Calculated properties

We ran r2SCAN on Co2TiGe (space group Fm-3m) and found that its bulk modulus is 199 GPa.